Simulation summary

Cs2NiH4(100) slab (I4/mmm), 6.1 Å film by HSEsol → theoretical smallest direct gap 3.026 eV
TaRh4Al5(110) slab (P4/mmm), 8.3 Å film by r2SCAN+SOC → density of states within about 0.2 eV of the Fermi level 0.461 states/eV per atom
Y2TeS (R3m), (11-20) surface, 9.9 Å film by MS-PBEl (remark: doubtful: it includes the strain energy of another functional's geometry) → surface energy 0.9 J/m2
Ba2UMnS5O (I4mm) by SOGGA → theoretical band gap 0.2 eV
shortite Na2Ca2C3O9, boron at the carbon position (B(C)) (site 1 of 2), 1 in 6 by LDA → net spin moment of the cell 0.982 μB, largest spin moment on one atom 0.330 μB
lanthanum oxybromide, (101) thin film, about 14 Å thick by MGGAC → electron affinity 0.5 eV
Zr3Ru2Si4 (C2/m) by PET-MAD-S 1.6 (machine-learned potential) → bulk modulus 156 GPa
Sc2TiRu3Si3 (Cm), antimony at the silicon position (Sb(Si)) (next to 3 Ru, 4 Sc and 2 Ti), 1 in 9 by vdW-DF → density of states within about 0.4 eV of the Fermi level 0.448 states/eV per atom